SnGe2SeTe2 in P3m1, no. 156 by PBEsol -> elastic constant C13 28.89 GPa, elastic constant C33 56.00 GPa, elastic constant C44 40.06 GPa, Poisson's ratio (Hill average) 0.221, longitudinal speed of sound in a polycrystal 3.690 km/s, transverse speed of sound in a polycrystal 2.210 km/s
TaSiC2 in R3m, no. 160 by PBEsol -> elastic constant C13 109.2 GPa, elastic constant C33 400.4 GPa, elastic constant C44 50.01 GPa
TiWN in P3m1, no. 156 by PBE -> elastic constant C13 181.1 GPa, elastic constant C33 440.0 GPa, elastic constant C44 117.7 GPa
CoNiIn2 in P4/mmm, no. 123 by LDA -> elastic constant C13 150.2 GPa, elastic constant C33 183.7 GPa, elastic constant C44 86.21 GPa, largest spin moment on one atom 0.428 μB, Poisson's ratio (Hill average) 0.359